First-principles data

Task: estimate the LAK result for SnAl2GaRhSc3Ge [Pm] (remark: doubtful: it includes the strain energy of another functional's geometry).
Answer: alloy formation enthalpy from the Amm2 parent compounds Sc3RhGaAl2Ge2 and Sc3RhGaAl2Sn2 9.617 meV per atom